Q: What does optB86b-vdW give for a parallel bilayer of MoSi2N4 in AbBcBbA AbBcBbA stacking (at +4% biaxial strain, sites lettered from the bottom, anions in capitals) (remark: not checked against measurements)?
A: The ΔE relative to AbBcBbA BcCaCcB stacking is 75.11 meV per unit cell and the interlayer distance between facing atomic planes is 3.540 angstrom.

Q: What does rev-vdW-DF2 give for a bilayer of WSiGeN4 (N-Si-N-W-N-Ge-N from the bottom) on WSiGeN4 (N-Ge-N-W-N-Si-N from the bottom) midway between AbBcBbA BcCaCcB and AbBcBbA CaAbAaC stacking (sites lettered from the bottom, anions in capitals) (remark: not checked against measurements)?
A: The ΔE relative to AbBcBbA BcCaCcB stacking is 13.34 meV per unit cell and the interlayer distance between facing atomic planes is 3.084 angstrom.

Task: estimate the r2SCAN+rVV10 result for a parallel bilayer of WSi2N4 midway between AbBcBbA BcCaCcB and AbBcBbA CaAbAaC stacking (at -2% biaxial strain, sites lettered from the bottom, anions in capitals) (remark: not checked against measurements).
Answer: ΔE relative to AbBcBbA BcCaCcB stacking 10.90 meV per unit cell and interlayer distance between facing atomic planes 3.071 angstrom